Calculated properties

1. the reaction Ir(C2H4)2(acac)* → Ir(C2H4)(acac)* + C2H4* on Ir(211) precovered with 5.5 H per nm², 1.82 nm² cell, acac: acetylacetonate: RPBE//rev-vdW-DF2 (remark: DFT didn't follow the whole path; the reactant is unbound in this method, so this means little) E$_a$ from the adsorbed reactant 0.26 eV
2. TiN(100) (clean surface), Cl atom (in Cl3Si; bonded to Si, and to Ti of the surface; one of 4 alike) of the adsorbed product of the step Si2Cl6 → SiCl3* + SiCl3* (SiCl3 = trichlorosilyl), surface concentration Γ = 0.86 nm⁻²: r²SCAN on r²SCAN+rVV10 geometries (remark: the product may have lower forms) ground-state QTAIM charge of Cl -0.75 e, Bader charge on core-ionised Cl, counting the hole's positive charge -0.07 e, adsorbate Bader electron gain in the core-hole state (overstates charge transfer) 0.51
3. reaction Ru(CH2CHCH2)2(cod)* → Ru(cyclo[CCH2CH2CHCHCH2CH2CH])(CH2CHCH2)2* + H* on Ru(0001) precovered with 1.9 CH2CHCH2 per nm², 1.59 nm² cell, cod: 1,5-cyclooctadiene: optB88-vdW//rev-vdW-DF2 (remark: the same calculation in rev-vdW-DF2 missed its lab check on clean surfaces' barriers; the barrier may be too high, as the path starts above the reactants' lowest state) E$_a$ from the adsorbed reactant 1.42 eV, transition-state destabilisation relative to the clean surface, both energies referenced to the gas (positive = less stable) 0.67 eV
4. m-ZrO$_2$, Rh$_{\mathrm{Zr}}$ center, charge +2, spin 3/2, about C1 symmetry, nucleus: O with 3 Zr at 2.18 to 2.25 Å and 1 O at 2.49 Å, 2.87 Å from the atom with the most spin: DD-PBE0 on HSE06 geometries (remark: a lower, rearranged state exists) isotropic ¹⁷O hyperfine constant A$_{iso}$ -14.7 MHz, ¹⁷O dipolar hyperfine coupling T (A∥ = a$_{iso}$ + 2T) -39.6 MHz, nuclear quadrupole coupling constant of ¹⁷O -12.7 MHz, site spin magnetisation (Voronoi-cell integration) 0.774 electrons
5. aqueous conversion of [Zr(C3H7NO2)(OH)4(H2O)] (distorted octahedral, singlet, ligand bound by 1 carboxyl O, protonated at amine N) to [Zr(C3H6NO2)(OH)3(H2O)2] (capped octahedral, singlet, ligand bound by 1 amine N and 1 carboxyl O), balanced by liquid water; ligand, in any protonation state: β-alaninate: ωB97M-V/SMD//B3LYP-D4 with no outer waters (remark: not checked against measurements) standard Gibbs energy change (ΔG°, 25 °C) 12.2 kJ/mol
6. cyclo[C(CH$_3$)(O)CHCCHCH]* + O* → cyclo[C(CH$_3$)(O)CHCCCH]* + OH* on Rh(100): rev-vdW-DF2 (remark: this method missed its lab check) barrier height from the separately adsorbed reactants 1.16 eV
7. amorphous SiBCN with 8% H (modelled as Si28B24N54C8H10), one NO molecule, at one cell's bottleneck, in a ring of 2 Si, 5 B, 2 C and 5 N atoms, centred 1.23 Å from the nearest atom of the undisturbed glass, closest contact O to H 1.81 Å, at the transition state: r²SCAN+rVV10 (remark: the glass is a bond-switching model; the search can miss sites where the gas takes an electron or reacts; for the intact gas, which may also react with the glass) highest harmonic frequency from the guest-only partial Hessian 1790 1/cm, 2nd highest harmonic frequency of the guest (host atoms fixed) 340 1/cm, harmonic vibrational frequency of the guest's 3rd highest mode with the glass atoms frozen 330 1/cm, guest harm. vib. freq. (4th highest, glass fixed) 300 1/cm, guest harm. vib. freq. (5th highest, glass fixed) 170 1/cm
8. gas-phase adduct of AlF$_3$ with CH$_3$CH$_2$OH preceding protonolysis to Al(CH$_3$CH$_2$O)F$_2$ and HF, in the singlet electronic state: ωB97X-D3(BJ) entropy relative to the separated reactants at 298 K and 1 bar -150.3 J/(mol K), Hirshfeld charge of the first reactant fragment -0.37 e
9. InP (F-43m), substitutional Te on the P site at the P-core 30° Shockley partial, Burgers vector 1/6⟨112⟩, line along ⟨110⟩, glide plane (111), core structure: glide set, with its core atoms paired along the line, one defect per 16.7 Å of line: HSE06 on r²SCAN geometries (remark: the same calculation in r2SCAN missed its lab check in Si; includes the potential of a charged line, which depends on the cell) E$_b$ to the dislocation (q = +1, E$_b$ > 0 attractive) 0.10 eV
10. non-crystalline In-Zn oxide of metal composition In:Zn = 1:2, O atom (bonded to 1 In and 3 Zn; 2.54 Å from the defect) at an O vacancy holding one H (charge -1; as H on metal; the missing O was bonded to 4 Zn; nearest metals Zn at 1.6 Å, Zn at 1.6 Å, Zn at 1.8 Å, Zn at 2.1 Å and Zn at 3.3 Å): r²SCAN (remark: not checked against measurements; a learned potential made the glass; it may ionize in a larger cell; metals trap two of the electrons, and in HSE06 such forms are almost never as stable as charge +1; without the cell's charged background, about 0.2 eV higher per unit of positive charge; with the core hole its sign may differ) ΔE$_B$(O 1s, initial state) with respect to the pristine-film O average -0.29 eV, O 1s binding energy shift in the initial-state approximation, relative to the same atom without the defect 0.03 eV
11. orthorhombic (Pca2_1) ZrO$_2$(001) ferroelectric capacitor with Ti-terminated TiN(111) electrodes at zero bias, 8 cation planes thick, rock-salt TiN strained to fit the film, abrupt single-domain model, polarization counted from cubic fluorite, with 1/2 H added for each outermost cation at its top interface, polarized away from the top interface, at the interface that the polarization points toward: r²SCAN+rVV10 (remark: not checked against measurements; the film reconstructed here) d$_{int}$ (last cation plane of the film to first plane of the electrode) 2.60 Å, buckling of the first electrode layer 0.27 Å, electrode Bader charge (half nearest the interface) 5.71 e/nm², average Bader charge of the film's outermost O atoms -1.42 e, greatest out-of-plane protrusion of the film's O atoms past its interfacial cation layer 1.52 Å
12. TiSi (Pnma), Ir solute, chemical potentials bounded by the elemental phases or spontaneous vacancy formation, competing compounds not considered: r²SCAN (remark: not checked against measurements) equilibrium E$_a$ for interstitial diffusion from the ground-state site, Ti-rich 5.68 eV, equilibrium E$_a$ for interstitial diffusion from the ground-state site, Si-rich 4.56 eV
13. NH$_3$/Mo(321) with 1.2 preadsorbed C6H5C2H5 per nm², 1.67 nm² cell, PhEt: ethylbenzene: r²SCAN+rVV10//rev-vdW-DF2 (remark: the same calculation in rev-vdW-DF2 missed its lab check on clean surfaces) adsorbate binding energy (negative = attractive) -1.10 eV
14. a 2-atom Zn cluster on bare TaC(100), unreacted with the surface: RPBE (remark: the same calculation in r2SCAN+rVV10 missed its lab check) energy of the heaped or upright form relative to the flat-lying form 0.27 eV
15. a free-standing (001) film of 6 cation layers cut from monoclinic (P21/c) HfO2, 2×1 cell, bare, doped with 1 Ca for Hf and 1 O vacancy per 53 Å² cell, dopants in the outermost cation layer: PBEsol on r²SCAN+rVV10 geometries (remark: the same calculation in r2SCAN+rVV10 missed its lab check) segregation energy of Ca from the film's middle, negative if favorable -2.540 eV per Ca
16. amidinate ligand loss from Al(CH$_3$CH(CH$_2$)CH$_3$)(Me-amd)* to give Al(CH$_3$CH(CH$_2$)CH$_3$)* and Me-amd* on Al/Ru-terminated RuAl(110), Me-amd: N,N'-dimethylacetamidinate: harmonic transition-state theory on rev-vdW-DF2 (remark: this method missed its lab check on barriers) base-10 logarithm of the forward reaction rate constant in s⁻¹ at 200 °C 8.9, base-10 logarithm of the forward reaction rate constant in s⁻¹ at 300 °C 9.4, base-10 logarithm of the forward reaction rate constant in s⁻¹ at 400 °C 9.8, log10(k$_{rev}$/s⁻¹) at 300 °C, per site at unit coverages 10.6
17. non-crystalline In–Ga–Zn oxide with [In]:[Ga]:[Zn] = 1:2:1, O atom (bonded to 4 In; 2.93 Å from the defect) at an O vacancy with one H 3.9 Å away (charge -1; as H on metal; the missing O was bonded to 1 In, 2 Ga and 1 Zn; the metals nearest to the vacant site are Ga at 1.8 Å, In at 2.0 Å, In at 2.2 Å, Zn at 2.5 Å and In at 3.2 Å): r²SCAN (remark: such values missed their lab check; a learned potential made the glass; the structure isn't a minimum in HSE06; metals trap two of the electrons, and in HSE06 such forms are almost never as stable as charge +1) ¹⁷O NMR quadrupolar coupling parameter C_Q 2.43 MHz, EFG asymmetry parameter η 0.56
18. zinc-blende GaAs (F-43m), Au on Ga's site, neutral, 2 unpaired electrons, 1e20 defects/cm³: r²SCAN + T-matrix and Boltzmann transport (remark: this method missed its lab check; leaves out scattering by the defect's spin or reorientation; rough, as its electronic state depends on the k-points; sensitive to a small gap between the defect's levels) phonon thermal conductivity at 200 K 21.9 W m⁻¹ K⁻¹, phonon thermal conductivity at 400 K 13.7 W m⁻¹ K⁻¹, phonon thermal conductivity at 600 K 10.0 W m⁻¹ K⁻¹
19. β-ZrF4(100), reaction Zr(OH)3* + F* + H2O(g) → Zr(OH)4* + HF(g) at a top Zr atom (originally bonded to 6 F), 1.54 nm² cell: rev-vdW-DF2//r²SCAN+rVV10 (remark: not checked against measurements) ΔE$_{uptake}$ of the ligand 0.45 eV
20. rhombohedral LaAlO3 (R-3c), interstitial Cu: G0W0@r²SCAN + r²SCAN relaxation energies (remark: a lower state may be missing; less sure for a partly filled d or f shell; r2SCAN misplaces the host's 4f levels; the host's gap may be too narrow; not converged with the cell's size; not checked against measurements) (3+/2+) defect level above the top of the valence band 0.79 eV, (2+/+) defect level above the top of the valence band 2.46 eV
21. aqueous-phase reaction of OH⁻ with Si(OH)$_3$-SiH$_2$F (Si cluster model) that breaks the Si-Si bond, 3 extra explicit H2O, [etchant] = 1 M, associative pathway: ωB97M-V/C-PCM//B3LYP-D4 (remark: this method missed its lab check) Gibbs free energy of the product complex relative to the separated reactants at 25 °C -140.8 kJ/mol
22. Mn at the Σ19 (331)[1-10] symmetric tilt grain boundary in fcc Cu, substituting for Cu, 0.9 solute atoms per nm²: PBEsol + Landauer transport (remark: the same calculation in r2SCAN missed its lab check on pure metals' clean boundaries; the functionals differ widely on the added resistance; what a magnetic solute adds depends strongly on the functional; may not be converged) ΔRA relative to the clean boundary 0.035 fΩ m², RA 0.287 fΩ m², R̄ 24.9 %, Landauer conductance per unit area 0.8687 ×10¹⁵ S/m²
23. Se vacancy with added N near the interface of amorphous Al$_2$O$_3$ on monolayer WSe$_2$, at a depth of 1.6 Å in single-layer WSe$_2$ from interface 1: HISS (remark: one site in one model; includes a wider rearrangement of the stack; not checked against measurements) passivation energy relative to molecular N$_2$, E$_F$ at mid-gap of single-layer WSe$_2$, negative when exothermic -1.94 eV, passivation reaction energy (negative if exothermic) from NH3, releasing 3/2 H2 (Fermi level at mid-gap of monolayer WSe2) -0.71 eV
24. complex of one oxygen vacancy and 2 fluorine atoms near the interface of amorphous Al$_2$O$_3$ with the β-Ga$_2$O$_3$(-201) substrate, a-Al$_2$O$_3$ side of interface 2, d = 0.7 Å: HSE (remark: one site in one model; this method missed its lab check) 17O isotropic hyperfine interaction at the main spin-bearing atom, charge state +1 -55.4 MHz